Calculated properties

r2SCAN gives Ca substituting for Hf in SrHfO3 (Pnma) (1 in 8) (remark: doubtful) an energy of substitution of 8.3 eV.
PBEsol gives TiV3N (P4/mmm) a mean density of states in a window of roughly ±0.4 eV centred on EF of 0.998 states/eV per atom, a modulus of rigidity (Hill average) of 46.34 GPa, a Young's modulus E in the Hill approximation of 130.0 GPa, a ν (Hill average) of 0.403, a longitudinal acoustic velocity (polycrystalline average) of 7.003 km s⁻¹ and a vt (polycrystal) of 2.825 km s⁻¹.
HSE06 predicts that the (100) surface of VMoTaO6 (P-421m) (4.8 Å film) has an E_vac − E_VBM of 6.1 eV.
optPBE-vdW predicts that Y3Sc3RhPbSi (P-6) has a ΔE_mix vs. P-62m Y3Sc3RhSi2 and P-62m Y3Sc3RhPb2 of 4.627 meV/atom.
LDA predicts that Cd2Zn2S3Se (P2) has a computed maximum bandgap in the neighbourhood of the Fermi energy of 0.995 eV and a computed ε(lowest unoccupied) − ε(highest occupied) of 0.995 eV.
SG4 gives the (001) surface of CuIn4 (P4/nbm) (5.8 Å film) (remark: doubtful: it includes the strain energy of another functional's geometry) an E_surf of 0.5 J/m2.
HSE06 predicts that ZrNi4Ga (F-43m) has a mean density of states in a window of roughly ±0.4 eV centred on EF of 0.578 states/eV per atom.
HSE06 gives a neutral O vacancy (next to 5 Mg and 1 Zn) in Mg6VZnO8 (P4/mmm) (32-atom cell) a computed maximum bandgap in the neighbourhood of the Fermi energy of 1.999 eV, a computed ε(lowest unoccupied) − ε(highest occupied) of 1.999 eV, a net μ_spin per cell of 6 Bohr magnetons and a highest spin moment of any atom of 2.377 Bohr magnetons.
HISS predicts that the (10-10) surface of AgCuF6 (R-3) (4.5 Å film) has a computed Eg^dir of 3.039 eV and a highest spin moment of any atom of 0.050 Bohr magnetons.
r2SCAN gives YNbO4 (P2/c) a length of lattice vector a of 5.107 Å, a b-axis lattice constant of 5.431 Å and a lattice constant c of 5.312 Å.
HSE06 predicts that Hg substituting for Ga (8-fold site) in Zr5Ga4 (P63/mcm) (1 in 16) has an energy of substitution of 1.1 eV.
PBEsol predicts that a neutral Ru vacancy (8-fold site) in Ru3CoAl4 (P4/mmm) (32-atom cell) has a mean density of states in a window of roughly ±0.4 eV centred on EF of 0.669 states/eV per atom.
HSE06 predicts that GdTi2Ir2 (Fmmm) has a V/N of 19 A^3/atom.
PET-OMat-S+D3(BJ) (machine-learned potential) gives a sheet of InBiS (C2/m) (2-layer-thick film) an energy of cleavage of 0.4 J/m2.
AM05 predicts that the V6Au(10-10) surface (R-3) (16.1-Å-thick slab) has a mean density of states in a window of roughly ±0.2 eV centred on EF of 1.095 states/eV per atom.
HSE06 gives a neutral In vacancy (5-fold site) in Sr3In8Sn3 (C2/m) (28-atom host supercell) a mean density of states in a window of roughly ±0.4 eV centred on EF of 0.366 states/eV per atom.